Calculated properties

At the PBEsol on HSE06 geometries level, a pair made of a single vacancy and substitutional tin (VSi–SnSi) in diamond cubic Si (charge +1, spin 1/2, about C2h symmetry, nucleus: Si with 3 Si at 2.34 to 2.39 Å and 1 Sn at 2.89 Å, 3.86 Å from the atom with the most spin, mean of 4 alike) (remark: sensitive to the k-mesh; rough, as it's sensitive to the k-mesh; the isotropic part lacks core polarization) shows an A_iso(²⁹Si) of -27.1 MHz and an anisotropic ²⁹Si hyperfine constant b (A∥ = a + 2b) of -4.91 MHz.